DFT results

the gas-phase ligand exchange CuCl + Al(C2H5)3 → Cu(C2H5) + Al(C2H5)2Cl / ωB97M-V//ωB97X-D3(BJ) (remark: not checked against measurements) / reaction enthalpy ΔHr (298 K): -27.6 kJ mol⁻¹ / ΔrG(100 °C, 1 bar): -33.2 kJ mol⁻¹ / ΔrG(200 °C, 1 bar): -35.3 kJ mol⁻¹ / ΔrG(300 °C, 1 bar): -37.3 kJ mol⁻¹ / ΔrG(400 °C, 1 bar): -39.4 kJ mol⁻¹
the gas-phase reaction BiH2(NEtMe) → BiH + HNEtMe / PBE0-D3(BJ) (remark: not checked against measurements; spin-orbit coupling is treated only roughly) / ΔrH(298 K): -19.5 kJ mol⁻¹ / ΔrS(298 K, 1 bar): 141 J/(mol K)
gas-phase reaction HfCl3(OEt) → HfHCl3 + MeCHO / ωB97M(2)//PBE0-D3(BJ) (remark: not checked against measurements) / ΔrH(298 K): 270.3 kJ mol⁻¹
gas-phase reaction Al(C2H5)Cl2 → Al(C2H5)Cl + Cl / rev-vdW-DF2//PBE0-D3(BJ) (remark: not checked against measurements) / heat of reaction, ΔH, at 298 K: 475.5 kJ mol⁻¹
gas-phase reaction Al(N(CH3)2)Cl2 → AlCl2 + N(CH3)2 / PBE0-D3(BJ) (remark: not checked against measurements) / heat of reaction, ΔH, at 298 K: 368.1 kJ mol⁻¹ / entropy change of the reaction at 298 K and 1 bar: 190 J/(mol K)
gas-phase insertion reaction of SiH2 with NbF5 giving Nb(SiH2F)F4 / PW6B95-D3(BJ)//ωB97X-D3(BJ) (remark: the same calculation in ωB97M-V missed its lab check on transition metals' reaction enthalpies) / reaction enthalpy ΔHr (298 K): -199.4 kJ mol⁻¹
gas-phase reaction CH3C(CH3)NC(CH3)O → CH3C(CH3)NCO + CH3 / r2SCAN+rVV10//PBE0-D3(BJ) / heat of reaction, ΔH, at 298 K: 266.1 kJ mol⁻¹
the gas-phase silylation TiBr4 + SiHCl3 → Ti(SiCl3)Br3 + HBr / PBE0-D3(BJ)//ωB97X-D3(BJ) (remark: not checked against measurements) / reaction enthalpy ΔHr (298 K): 147.4 kJ mol⁻¹
gas-phase reaction Si(CH3)3(N(CH3)2) + Si(O)(OSiH3)2 → Si(CH3)3(OSi(OSiH3)2(N(CH3)2)), second reactant: a molecular model of a silanone, which is an Si=O; surface modeled: silica / PW6B95-D3(BJ)//ωB97X-D3(BJ) (remark: not checked against measurements) / reaction enthalpy ΔHr (298 K): -333.3 kJ mol⁻¹
gas-phase reaction CH3CH2SH + Si(O)(OSiH3)2 → Si(OH)(OSiH3)2(SCH2CH3), second reactant: a molecular model of a silanone, which is an Si=O; surface modeled: silica / PBE0-D3(BJ)//ωB97X-D3(BJ) (remark: not checked against measurements) / reaction enthalpy ΔHr (298 K): -255.0 kJ mol⁻¹
the gas-phase reaction C2H4 → C2H2 + H2 / ωB97M-V//PBE0-D3(BJ) (remark: not checked against measurements) / heat of reaction, ΔH, at 298 K: 185.1 kJ mol⁻¹
gas-phase reaction Ge(OEt)4 + H2O → Ge(OH)(OEt)3 + EtOH / ωB97M-V//PBE0-D3(BJ) (remark: not checked against measurements) / ΔrH(298 K): 6.2 kJ mol⁻¹ / ΔrG (298 K, 1 bar): -8 kJ mol⁻¹ / ΔrG (500 K, 1 bar): -18 kJ mol⁻¹ / ΔrG (700 K, 1 bar): -29 kJ mol⁻¹
gas-phase reaction InEt3 + H2S → InEt2(SH) + C2H6 / CCSD(T)//PBE0-D3(BJ) (remark: not checked against measurements) / ΔrH(298 K): -136.4 kJ mol⁻¹
gas-phase reaction Ti(NEt2)(OMe)3 → Ti(NHEt)(OMe)3 + C2H4 / r2SCAN-D4//PBE0-D3(BJ) (remark: not checked against measurements) / ΔrH(298 K): 85.9 kJ mol⁻¹
the gas-phase reaction MoH2Cp2 + cyclo[OSiH2OSiH2] → MoH(OSiH2OSiH3)Cp2, second reactant: a molecular model of a siloxane ring of two Si; surface modeled: silica / r2SCAN-D4//ωB97X-D3(BJ) (remark: not checked against measurements) / reaction enthalpy ΔHr (298 K): -31.7 kJ mol⁻¹
gas-phase reaction Al(C2H5)2(dmap) → Al(dmap) + CH3CH2CH2CH3, dmap: 1-dimethylamino-2-propoxide / PBE0-D3(BJ) (remark: not checked against measurements) / heat of reaction, ΔH, at 298 K: 131.3 kJ mol⁻¹ / entropy change of the reaction at 298 K and 1 bar: 173 J/(mol K)
gas-phase oxidative-addition pathway from PtCl2(CO)2 + H2O to PtH(OH)Cl2(CO)2 / CCSD(T)//ωB97X-D3(BJ) (remark: the same calculation in ωB97M-V missed its lab check on transition metals' reaction enthalpies) / reaction enthalpy ΔHr (298 K): 187.0 kJ mol⁻¹
ligand-exchange pathway from In(CH3)3 + Si2H6 to InH(CH3)2 + CH3SiH2SiH3 in the gas phase / PBE0-D3(BJ)//ωB97X-D3(BJ) (remark: not checked against measurements) / reaction enthalpy ΔHr (298 K): -21.4 kJ mol⁻¹
gas-phase reaction SnMe3(NHEt) → SnMe3(NH2) + C2H4 / ωB97M(2)//PBE0-D3(BJ) (remark: not checked against measurements) / ΔrH(298 K): 64.3 kJ mol⁻¹
gas-phase reaction AlHMe2 + NH3 → AlHMe(NH2) + CH4 / ωB97M-V//PBE0-D3(BJ) (remark: not checked against measurements) / ΔrH(298 K): -101.2 kJ mol⁻¹ / ΔrG (298 K, 1 bar): -96 kJ mol⁻¹ / ΔrG (500 K, 1 bar): -94 kJ mol⁻¹ / ΔrG (700 K, 1 bar): -91 kJ mol⁻¹
gas-phase reaction AlH2I → AlH2 + I / optB88-vdW//PBE0-D3(BJ) (remark: not checked against measurements) / heat of reaction, ΔH, at 298 K: 333.7 kJ mol⁻¹
gas-phase oxidative addition Ir(EtCp) + HCl → IrH(EtCp)Cl / ωB97M-V//ωB97X-D3(BJ) (remark: this method missed its lab check on transition metals' reaction enthalpies; strong spin-orbit coupling is left out) / reaction enthalpy ΔHr (298 K): -344.0 kJ mol⁻¹ / ΔrG(100 °C, 1 bar): -282.3 kJ mol⁻¹ / ΔrG(200 °C, 1 bar): -265.3 kJ mol⁻¹ / ΔrG(300 °C, 1 bar): -248.3 kJ mol⁻¹ / ΔrG(400 °C, 1 bar): -231.3 kJ mol⁻¹
gas-phase reaction AsH2(NEt2) → AsH2(NHEt) + C2H4 / ωB97M-V//PBE0-D3(BJ) (remark: not checked against measurements) / ΔrH(298 K): 72.6 kJ mol⁻¹ / ΔrG (298 K, 1 bar): 23 kJ mol⁻¹ / ΔrG (500 K, 1 bar): -11 kJ mol⁻¹ / ΔrG (700 K, 1 bar): -44 kJ mol⁻¹
gas-phase silylation Ir(Me-amd)(CO)2 + SiH4 → Ir(SiH3)(CO)2 + HMe-amd, HMe-amd: N,N'-dimethylacetamidine, Me-amd: N,N'-dimethylacetamidinate / PBE0-D3(BJ)//ωB97X-D3(BJ) (remark: not checked against measurements) / reaction enthalpy ΔHr (298 K): 109.5 kJ mol⁻¹